DFT results

optB88-vdW run on 1T-tantalum disulphide (space group P-3m1), under uniaxial strain of +3.6% in the [11-20] direction finished: lowest zone-centre optic mode frequency (negative when imaginary) = 194.2 cm-1